{"compound": "SrYScTe4", "space_group": "P2/m", "method": "GAM", "formation energy from the elements [eV atom⁻¹]": -1.00}
{"compound": "Ta2Ti2Ir3Rh", "space_group": "Fmmm", "method": "HSE06 hybrid DFT", "calculated band gap Eg [eV]": 0.00}
{"compound": "Ca3SnGe2Te6", "space_group": "P1", "method": "PET-MAD-S 1.6 (machine-learned potential)", "transverse wave speed cT in a polycrystalline solid [km s⁻¹]": 2.115, "θD from the mean sound velocity [K]": 220.8}
{"compound": "BaAlGaTe4", "space_group": "P-42m", "method": "HISS", "conduction-band effective mass [mₑ]": 0.28}
{"compound": "Ga3AlSb2As2", "space_group": "Fmm2", "method": "r2SCAN meta-GGA", "volume per atom [Å3/atom]": 25.8}
{"compound": "ordered Ga0.5Al0.5Sb", "space_group": "R3m", "method": "vdW-DF-cx", "remark": "doubtful: the gap is so narrow that the bands may be crossed or inverted", "calculated band gap Eg [eV]": 0.13}
{"compound": "Nb2Ru", "space_group": "I4/mmm", "method": "DFT-LDA", "θD from the mean sound velocity [K]": 336.8}
{"compound": "Sc2HfN2", "space_group": "Immm", "method": "mBEEF", "formation energy from the elements [eV atom⁻¹]": -1.59}
{"compound": "K2TiF6", "space_group": "Fm-3m", "method": "DFT-LDA", "formation energy from the elements [eV atom⁻¹]": -3.44}
{"compound": "Cs4KClI4", "space_group": "Immm", "method": "MACE-MPA-0 (machine-learned potential)", "bulk modulus B [GPa]": 9}
{"compound": "In4Sn4Bi3Sb", "space_group": "P-43m", "method": "HSE06 hybrid DFT", "maximum phonon frequency at Γ (simulation cell) [cm^-1]": 102.5}
{"compound": "PdTe2", "space_group": "P-3m1", "method": "DFT-LDA", "electronic DOS in a window of about ±0.4 eV centered on the Fermi energy [states/eV per atom]": 0.450}